Relaxed structures from a DFT study of EtSH adsorbed on fluorinated rutile GeO2(110), with 5.6 terminal F and 5.6 bridging F per nm²

They can include metastable forms and reference structures, such as a clean host or a free molecule. Learned potentials proposed many of the starting structures, and made any amorphous part.

A slab (C2F24Ge48H6O84S), relaxed in r2SCAN+rVV10 with the first 78 atoms held:
165
Lattice="10.6193 0 0 3.3333 10.0826 0 0 0 34" pbc="T T F"
F 0.001 0 5
F 2.326 1.68 5
F 4.652 3.361 5
F 6.977 5.042 5
F 9.302 6.722 5
F 11.627 8.402 5
F 6.473 0.841 5.663
F 8.798 2.521 5.663
F 11.123 4.201 5.662
F 2.83 5.882 5.662
F 5.155 7.562 5.662
F 7.481 9.243 5.663
Ge 0 0.001 6.717
Ge 2.326 1.681 6.717
Ge 4.651 3.361 6.717
Ge 6.977 5.042 6.717
Ge 9.302 6.722 6.717
Ge 11.627 8.403 6.717
O 8.725 0.173 6.83
O 4.22 1.508 6.831
O 11.05 1.853 6.83
O 6.546 3.189 6.831
O 2.756 3.534 6.83
O 8.871 4.869 6.831
O 5.082 5.214 6.83
O 11.197 6.55 6.83
O 7.407 6.895 6.83
O 2.903 8.23 6.83
O 9.733 8.575 6.83
O 5.228 9.91 6.83
Ge 5.31 0.001 6.934
Ge 7.635 1.681 6.933
Ge 9.961 3.361 6.933
Ge 1.667 5.042 6.933
Ge 3.992 6.722 6.933
Ge 6.318 8.403 6.933
O 6.473 0.841 8.081
O 8.798 2.521 8.082
O 11.123 4.201 8.081
O 2.829 5.882 8.081
O 5.155 7.562 8.081
O 7.48 9.243 8.081
O 0.001 0 8.687
O 2.326 1.681 8.687
O 4.651 3.361 8.687
O 6.977 5.042 8.687
O 9.302 6.722 8.687
O 11.628 8.402 8.687
Ge 1.163 0.841 9.883
Ge 3.489 2.521 9.883
Ge 5.814 4.201 9.883
Ge 8.139 5.882 9.883
Ge 10.465 7.562 9.883
Ge 12.79 9.243 9.883
O 8.341 0.704 9.957
Ge 6.473 0.841 10.008
O 4.604 0.977 9.957
O 10.666 2.385 9.957
Ge 8.798 2.521 10.009
O 6.93 2.657 9.957
O 2.373 4.065 9.957
Ge 11.123 4.201 10.009
O 9.255 4.338 9.958
O 4.698 5.745 9.957
Ge 2.83 5.882 10.008
O 11.581 6.018 9.957
O 7.023 7.426 9.957
Ge 5.155 7.562 10.008
O 3.287 7.699 9.958
O 9.349 9.106 9.957
Ge 7.481 9.243 10.008
O 5.612 9.379 9.957
O 0 0.001 11.112
O 2.326 1.681 11.112
O 4.651 3.361 11.112
O 6.976 5.042 11.112
O 9.302 6.722 11.112
O 11.627 8.403 11.112
O 6.473 0.84 11.886
O 8.798 2.52 11.887
O 11.124 4.201 11.887
O 2.831 5.882 11.886
O 5.155 7.562 11.887
O 7.481 9.243 11.887
Ge 0.001 0 12.987
O 8.752 0.137 13.043
O 4.194 1.544 13.043
Ge 2.326 1.681 12.987
O 11.077 1.817 13.043
O 6.52 3.224 13.043
Ge 4.652 3.361 12.987
O 2.783 3.497 13.044
O 8.845 4.904 13.04
Ge 6.977 5.041 12.988
O 5.108 5.177 13.044
O 11.171 6.586 13.043
Ge 9.301 6.721 12.987
O 7.433 6.858 13.041
O 2.877 8.266 13.042
Ge 11.628 8.402 12.985
O 9.76 8.538 13.044
O 5.202 9.947 13.043
Ge 5.31 0 13.113
Ge 7.635 1.68 13.113
Ge 9.96 3.361 13.111
Ge 1.668 5.043 13.111
Ge 3.993 6.722 13.114
Ge 6.318 8.402 13.113
O 6.473 0.841 14.312
O 8.798 2.522 14.313
O 11.123 4.201 14.311
O 2.829 5.882 14.312
O 5.156 7.562 14.314
O 7.48 9.242 14.312
O 0.002 0 14.919
O 2.326 1.68 14.919
O 4.652 3.359 14.919
O 6.979 5.04 14.919
O 9.299 6.716 14.914
O 11.631 8.403 14.915
Ge 1.165 0.839 16.063
Ge 3.49 2.519 16.065
Ge 5.813 4.201 16.063
Ge 8.139 5.88 16.073
Ge 10.465 7.564 16.05
Ge 12.793 9.242 16.065
O 8.37 0.667 16.175
O 4.578 1.012 16.177
O 10.693 2.348 16.173
O 6.906 2.689 16.177
O 2.4 4.028 16.174
O 9.231 4.373 16.183
O 4.72 5.71 16.174
O 11.556 6.051 16.172
O 7.051 7.388 16.177
O 3.26 7.735 16.175
O 9.376 9.073 16.166
O 5.589 9.414 16.175
Ge 6.473 0.839 16.279
Ge 8.798 2.519 16.276
Ge 11.126 4.199 16.267
Ge 2.83 5.882 16.278
Ge 5.156 7.561 16.281
Ge 7.482 9.241 16.277
F 0.004 0.001 17.34
F 2.324 1.679 17.34
F 4.648 3.358 17.339
F 6.963 5.031 17.339
F 9.319 6.738 17.329
F 11.629 8.403 17.337
F 6.478 0.83 18.002
F 8.804 2.519 18.003
F 11.131 4.189 17.997
F 2.816 5.885 18.002
F 5.153 7.562 18.001
F 7.49 9.236 18
H 10.915 6.184 19.424
H 9.42 8.248 19.46
H 9.305 4.28 19.646
S 8.723 5.429 20.034
C 10.251 6.402 20.259
C 9.916 7.879 20.359
H 10.831 8.454 20.505
H 10.735 6.048 21.171
H 9.255 8.08 21.204

A slab (C2F24Ge48H6O84S), relaxed in r2SCAN+rVV10 with the first 78 atoms held:
165
Lattice="10.6193 0 0 3.3333 10.0826 0 0 0 34" pbc="T T F"
F 0.001 0 5
F 2.326 1.68 5
F 4.652 3.361 5
F 6.977 5.042 5
F 9.302 6.722 5
F 11.627 8.402 5
F 6.473 0.841 5.663
F 8.798 2.521 5.663
F 11.123 4.201 5.662
F 2.83 5.882 5.662
F 5.155 7.562 5.662
F 7.481 9.243 5.663
Ge 0 0.001 6.717
Ge 2.326 1.681 6.717
Ge 4.651 3.361 6.717
Ge 6.977 5.042 6.717
Ge 9.302 6.722 6.717
Ge 11.627 8.403 6.717
O 8.725 0.173 6.83
O 4.22 1.508 6.831
O 11.05 1.853 6.83
O 6.546 3.189 6.831
O 2.756 3.534 6.83
O 8.871 4.869 6.831
O 5.082 5.214 6.83
O 11.197 6.55 6.83
O 7.407 6.895 6.83
O 2.903 8.23 6.83
O 9.733 8.575 6.83
O 5.228 9.91 6.83
Ge 5.31 0.001 6.934
Ge 7.635 1.681 6.933
Ge 9.961 3.361 6.933
Ge 1.667 5.042 6.933
Ge 3.992 6.722 6.933
Ge 6.318 8.403 6.933
O 6.473 0.841 8.081
O 8.798 2.521 8.082
O 11.123 4.201 8.081
O 2.829 5.882 8.081
O 5.155 7.562 8.081
O 7.48 9.243 8.081
O 0.001 0 8.687
O 2.326 1.681 8.687
O 4.651 3.361 8.687
O 6.977 5.042 8.687
O 9.302 6.722 8.687
O 11.628 8.402 8.687
Ge 1.163 0.841 9.883
Ge 3.489 2.521 9.883
Ge 5.814 4.201 9.883
Ge 8.139 5.882 9.883
Ge 10.465 7.562 9.883
Ge 12.79 9.243 9.883
O 8.341 0.704 9.957
Ge 6.473 0.841 10.008
O 4.604 0.977 9.957
O 10.666 2.385 9.957
Ge 8.798 2.521 10.009
O 6.93 2.657 9.957
O 2.373 4.065 9.957
Ge 11.123 4.201 10.009
O 9.255 4.338 9.958
O 4.698 5.745 9.957
Ge 2.83 5.882 10.008
O 11.581 6.018 9.957
O 7.023 7.426 9.957
Ge 5.155 7.562 10.008
O 3.287 7.699 9.958
O 9.349 9.106 9.957
Ge 7.481 9.243 10.008
O 5.612 9.379 9.957
O 0 0.001 11.112
O 2.326 1.681 11.112
O 4.651 3.361 11.112
O 6.976 5.042 11.112
O 9.302 6.722 11.112
O 11.627 8.403 11.112
O 6.472 0.84 11.886
O 8.798 2.521 11.887
O 11.124 4.201 11.887
O 2.83 5.881 11.887
O 5.155 7.562 11.887
O 7.481 9.243 11.887
Ge 0 0 12.987
O 8.751 0.137 13.043
O 4.193 1.544 13.043
Ge 2.325 1.68 12.987
O 11.076 1.817 13.043
O 6.519 3.225 13.043
Ge 4.651 3.361 12.985
O 2.782 3.497 13.043
O 8.846 4.904 13.04
Ge 6.977 5.042 12.986
O 5.108 5.177 13.043
O 11.171 6.586 13.042
Ge 9.302 6.722 12.987
O 7.434 6.859 13.041
O 2.877 8.266 13.043
Ge 11.628 8.402 12.987
O 9.76 8.539 13.043
O 5.202 9.947 13.043
Ge 5.31 0 13.114
Ge 7.634 1.68 13.111
Ge 9.962 3.362 13.111
Ge 1.667 5.042 13.114
Ge 3.993 6.721 13.113
Ge 6.318 8.402 13.113
O 6.473 0.841 14.311
O 8.799 2.521 14.311
O 11.123 4.201 14.313
O 2.83 5.881 14.313
O 5.156 7.562 14.312
O 7.48 9.242 14.313
O 0 0.001 14.919
O 2.324 1.68 14.919
O 4.648 3.359 14.915
O 6.981 5.043 14.915
O 9.303 6.721 14.915
O 11.629 8.403 14.918
Ge 1.163 0.839 16.065
Ge 3.487 2.519 16.064
Ge 5.812 4.201 16.051
Ge 8.142 5.884 16.068
Ge 10.466 7.564 16.062
Ge 12.791 9.242 16.065
O 8.368 0.669 16.175
O 4.577 1.014 16.174
O 10.69 2.349 16.178
O 6.904 2.692 16.169
O 2.397 4.026 16.177
O 9.228 4.373 16.179
O 4.723 5.709 16.168
O 11.559 6.052 16.173
O 7.051 7.388 16.176
O 3.263 7.734 16.177
O 9.376 9.075 16.171
O 5.586 9.412 16.176
Ge 6.471 0.841 16.276
Ge 8.798 2.519 16.267
Ge 11.124 4.203 16.278
Ge 2.83 5.881 16.279
Ge 5.156 7.561 16.277
Ge 7.482 9.242 16.281
F 0.002 0.002 17.341
F 2.322 1.678 17.34
F 4.65 3.36 17.336
F 6.964 5.029 17.331
F 9.316 6.733 17.333
F 11.633 8.406 17.339
F 6.471 0.852 17.999
F 8.79 2.522 17.998
F 11.111 4.204 18.003
F 2.837 5.875 18.001
F 5.163 7.548 18
F 7.481 9.243 18.001
H 6.563 3.133 19.424
H 8.731 4.22 19.439
H 6.12 5.637 19.665
S 8.469 5.374 20.08
C 6.333 3.597 20.385
C 6.696 5.069 20.397
H 5.264 3.477 20.572
H 6.88 3.05 21.153
H 6.504 5.517 21.373

A slab (C2F24Ge48H6O84S), relaxed in r2SCAN+rVV10 with the first 78 atoms held:
165
Lattice="10.6193 0 0 3.3333 10.0826 0 0 0 34" pbc="T T F"
F 0.001 0 5
F 2.326 1.68 5
F 4.652 3.361 5
F 6.977 5.042 5
F 9.302 6.722 5
F 11.627 8.402 5
F 6.473 0.841 5.663
F 8.798 2.521 5.663
F 11.123 4.201 5.662
F 2.83 5.882 5.662
F 5.155 7.562 5.662
F 7.481 9.243 5.663
Ge 0 0.001 6.717
Ge 2.326 1.681 6.717
Ge 4.651 3.361 6.717
Ge 6.977 5.042 6.717
Ge 9.302 6.722 6.717
Ge 11.627 8.403 6.717
O 8.725 0.173 6.83
O 4.22 1.508 6.831
O 11.05 1.853 6.83
O 6.546 3.189 6.831
O 2.756 3.534 6.83
O 8.871 4.869 6.831
O 5.082 5.214 6.83
O 11.197 6.55 6.83
O 7.407 6.895 6.83
O 2.903 8.23 6.83
O 9.733 8.575 6.83
O 5.228 9.91 6.83
Ge 5.31 0.001 6.934
Ge 7.635 1.681 6.933
Ge 9.961 3.361 6.933
Ge 1.667 5.042 6.933
Ge 3.992 6.722 6.933
Ge 6.318 8.403 6.933
O 6.473 0.841 8.081
O 8.798 2.521 8.082
O 11.123 4.201 8.081
O 2.829 5.882 8.081
O 5.155 7.562 8.081
O 7.48 9.243 8.081
O 0.001 0 8.687
O 2.326 1.681 8.687
O 4.651 3.361 8.687
O 6.977 5.042 8.687
O 9.302 6.722 8.687
O 11.628 8.402 8.687
Ge 1.163 0.841 9.883
Ge 3.489 2.521 9.883
Ge 5.814 4.201 9.883
Ge 8.139 5.882 9.883
Ge 10.465 7.562 9.883
Ge 12.79 9.243 9.883
O 8.341 0.704 9.957
Ge 6.473 0.841 10.008
O 4.604 0.977 9.957
O 10.666 2.385 9.957
Ge 8.798 2.521 10.009
O 6.93 2.657 9.957
O 2.373 4.065 9.957
Ge 11.123 4.201 10.009
O 9.255 4.338 9.958
O 4.698 5.745 9.957
Ge 2.83 5.882 10.008
O 11.581 6.018 9.957
O 7.023 7.426 9.957
Ge 5.155 7.562 10.008
O 3.287 7.699 9.958
O 9.349 9.106 9.957
Ge 7.481 9.243 10.008
O 5.612 9.379 9.957
O 0 0.001 11.112
O 2.326 1.681 11.112
O 4.651 3.361 11.112
O 6.976 5.042 11.112
O 9.302 6.722 11.112
O 11.627 8.403 11.112
O 6.472 0.841 11.887
O 8.798 2.521 11.887
O 11.123 4.201 11.886
O 2.829 5.882 11.886
O 5.155 7.563 11.886
O 7.48 9.243 11.886
Ge 0 0.001 12.986
O 8.751 0.137 13.043
O 4.193 1.545 13.044
Ge 2.325 1.681 12.984
O 11.076 1.817 13.042
O 6.52 3.225 13.041
Ge 4.652 3.362 12.987
O 2.782 3.497 13.042
O 8.845 4.906 13.044
Ge 6.976 5.042 12.988
O 5.108 5.179 13.04
O 11.17 6.586 13.043
Ge 9.302 6.722 12.987
O 7.434 6.859 13.042
O 2.876 8.266 13.043
Ge 11.627 8.403 12.986
O 9.759 8.539 13.043
O 5.201 9.946 13.043
Ge 5.309 0.001 13.113
Ge 7.635 1.681 13.113
Ge 9.96 3.361 13.114
Ge 1.666 5.041 13.111
Ge 3.993 6.723 13.11
Ge 6.318 8.403 13.113
O 6.473 0.841 14.312
O 8.797 2.521 14.314
O 11.124 4.201 14.312
O 2.83 5.882 14.311
O 5.155 7.561 14.312
O 7.48 9.242 14.312
O 10.617 0.001 14.918
O 2.321 1.68 14.915
O 4.654 3.367 14.913
O 6.973 5.043 14.919
O 9.3 6.724 14.918
O 11.626 8.403 14.918
Ge 3.488 2.519 16.049
Ge 1.16 0.841 16.064
Ge 5.814 4.203 16.073
Ge 8.14 5.883 16.063
Ge 10.463 7.564 16.064
Ge 12.787 9.245 16.063
O 8.364 0.669 16.175
O 4.577 1.01 16.164
O 10.693 2.348 16.174
O 6.902 2.696 16.176
O 2.397 4.032 16.172
O 9.233 4.373 16.173
O 4.722 5.71 16.183
O 11.553 6.055 16.173
O 7.047 7.394 16.177
O 3.26 7.735 16.172
O 9.375 9.071 16.177
O 5.583 9.416 16.175
Ge 6.471 0.842 16.277
Ge 8.797 2.522 16.281
Ge 11.123 4.201 16.277
Ge 2.827 5.884 16.267
Ge 5.155 7.564 16.276
Ge 7.479 9.244 16.279
F 2.324 1.68 17.336
F 4.635 3.344 17.327
F 6.989 5.052 17.339
F 9.304 6.725 17.339
F 11.63 8.404 17.339
F 13.95 10.082 17.34
F 6.462 0.848 17.999
F 8.8 2.521 18.001
F 11.137 4.198 18.001
F 2.821 5.895 17.996
F 5.149 7.563 18.003
F 7.474 9.254 18.001
H 4.501 1.82 19.446
H 3.018 3.895 19.401
H 4.637 5.791 19.667
S 5.207 4.631 20.041
C 3.67 3.668 20.243
C 3.994 2.188 20.339
H 3.072 1.619 20.466
H 4.639 1.977 21.194
H 3.177 4.02 21.151
